Q: What does r2SCAN+rVV10 give for UAg<sub>2</sub>Rb<sub>2</sub>S<sub>4</sub> [C2/m]?
A: The electron effective mass along a direction 6° from [100] is 2.0 m₀, the b-axis electron effective mass is 2.9 m₀ and the m<sub>e</sub>* at 6° from the ab-plane normal is 9.4 m₀.

Task: estimate the r2SCAN+rVV10 result for AuRb<sub>6</sub>I<sub>2</sub>Cl<sub>3</sub> [C2/m].
Answer: V/N 40.2 Å^3/atom

Q: What does r2SCAN+rVV10 shifted to the HSE06 gap give for C<sub>5</sub>H<sub>7</sub>NO [P2<sub>1</sub>/c]?
A: The long-wavelength refractive index is 1.75, the ε<sub>∞</sub> is 3.08, the 589 nm refractive index is 1.80, the birefringence in the long-wavelength limit is 0.338, the birefringence (λ = 589 nm) is 0.387 and the reciprocal dispersive power is 20.

Q: What does DFT-r2SCAN give for Pt<sub>2</sub>BiO<sub>6</sub> [P-31m]?
A: The mean Bader effective charge Q<sub>B</sub> of Bi is 2.17 e, the mean Bader effective charge Q<sub>B</sub> of Pt is 1.72 e and the mean Bader effective charge Q<sub>B</sub> of O is -0.94 e.

Task: estimate the r2SCAN+rVV10 result for Tl<sub>4</sub>SiS<sub>4</sub> [Cc].
Answer: electron effective mass 0.79 m₀

Task: estimate the r2SCAN+rVV10 result for LaCoIn2Bi [P4/mmm].
Answer: density of states at the Fermi energy including spin-orbit interaction 0.76 per eV per atom

Task: estimate the DFT-r2SCAN result for SrYZn4 [P6/mmm].
Answer: λ<sub>dip</sub> (reflectance) 400 nm and reflectance at the dip minimum 38 %

Task: estimate the DFT-r2SCAN result for ZnRuNiTa [F-43m].
Answer: interband contribution to ε<sub>2</sub> at 3 eV 17 and interband contribution to ε<sub>2</sub> at 5 eV 10